Calculated properties

Compound	Symmetry	Case	Functional	Remark	Ionization potential [eV]
hexagonal Ca₃SeC₃	P6̄m2	(112̄0) face, 10.1 Å thick	DFT (LDA)	-	3.49
HfSeTe	-	neutral Hf vacancy (next to 4 Se and 2 Te) in a sheet, 27 atoms/cell	r²SCAN+D3(BJ)	doubtful	5.46
CaTlBr₃	-	Na substitutional on Ca in a sheet, substituted fraction x = 1/6	DFT-PBEsol	doubtful	6.05
chalcopyrite In₀.₅Ga₀.₅As	-	(1 1 0) face, 8.3 Å thick	hybrid DFT (HSE06)	-	5.35
Ge₂PtS₂Te₂	-	nanosheet	HISS	-	6.56
tetragonal ordered Zr₀.₅Ti₀.₅O₂	I4₁md	(1 1 0) face, 4.7 Å thick	DFT (r2SCAN)	-	8.03
tetragonal AcZnAsO	P4/nmm	(1 0 1) face, 7.6 Å thick	hybrid DFT (HSE06)	-	2.91
trigonal K₂PbSnAs₂	P3m1	(112̄0) face, 4.2 Å thick	hybrid DFT (HSE06)	-	3.76